DD-PBE0 on HSE06 geometries gives a Pt–H defect pair (Pt_Si–H_i) in diamond cubic silicon (space group Fd-3m) (charge 0, spin 1/2, about Cs symmetry, nucleus: Si with 4 Si at 2.36 to 2.38 Å, 3.89 Å from the atom with the most spin, mean of 2 alike) (remark: the isotropic part lacks core polarization) an isotropic ²⁹Si hyperfine coupling a of -14.1 MHz and an axial ²⁹Si hyperfine coupling b (A∥ = a + 2b) of -2.80 MHz.

RPBE + transition-state theory with a kT/h prefactor predicts that a regular Zn-O bond near the interface of amorphous Al2O3 on amorphous InGa3Zn2O8 (1.6 Å into the amorphous InGa3Zn2O8 from interface 1, total charge 0, reaction: Zn-O + H2 → Zn-H + H-O) (remark: one path at one site in one model; not checked against measurements) has a log10 of the zero-point-corrected forward rate per second (at 125 °C) of 8.4 and a log10 of the zero-point-corrected forward rate per second (at 400 °C) of 10.5.

CCSD(T)//ωB97X-D3(BJ) predicts that the reaction GeH3Cl(g) + e⁻ → GeH3⁺(g) + Cl⁻(g) + e⁻ (remark: not checked against measurements) has a thermochemical threshold energy at 0 K of 8.53 eV.

transition-state theory on r²SCAN+rVV10 with PBEsol's prefactor gives a single molybdenum adatom at a close-packed step of Ta(110) (remark: this method missed its lab check on barriers; the program warned about an electronic state; the slab's magnetism may be an artefact; the prefactor is assumed, and may be tenfold off) a rate per path of descending the step by exchange (25 °C) of 3.6e+06 s⁻¹, a rate per path of descending the step by exchange (100 °C) of 5.3e+07 s⁻¹, a rate per path of descending the step by exchange (250 °C) of 1.1e+09 s⁻¹ and a rate per path of descending the step by exchange (400 °C) of 6.1e+09 s⁻¹.

hybrid DFT (HSE06) predicts that interstitial H in rutile TiO2 (space group P42/mnm) (charge 0, spin 1/2, about C1 symmetry, nucleus: Ti with 6 O at 1.91 to 2.00 Å, 3.5 Å from the atom with the most spin) has a net spin on the atom (in its Voronoi cell) of 0.020 electrons, a net s spin on the atom (in its PAW sphere) of 0.001 electrons, a net p spin on the atom (in its PAW sphere) of 0.001 electrons and a net d spin on the atom (in its PAW sphere) of 0.021 electrons.

DFT (PBEsol) gives the band of the O-H stretch of hydrogen-bonded OH bonded to two Al (one mode per cell) at the reacting site before the step O-H* + SiMe3Cl → O-SiMe3* + HCl on hydroxylated (0001) surface of α-Al2O3 at a bridging OH coverage of 15.3 nm⁻² (cell covering 1.4 square nanometres) a mean length of the stretching bonds of 0.989 Å.

a collision-limit estimate on r²SCAN-D4//PBE0-D3(BJ) with Lindemann falloff predicts that the gas-phase reaction MoF4 → MoF3 + F (remark: not checked against measurements) has a log10 of an upper bound on the rate constant in s⁻¹ (300 °C, in 100 Pa of N2) of -25.0.

HISS gives an N vacancy in the near-interface region of Si3N4 on polar-face Al0.25Ga0.75N (3.7 Å from the N-face Al0.25Ga0.75N (000-1) interface (interface 2) into the amorphous Si3N4, bonded to 3 Si) (remark: one site in one model; includes a wider rearrangement of the stack; the carrier is trapped on other atoms nearby; not converged with the cell's size; the same calculation in HSE06 missed its lab check) an effective correlation energy U (charge +1) of 0.65 eV and an effective correlation energy U (charge 0) of 0.99 eV.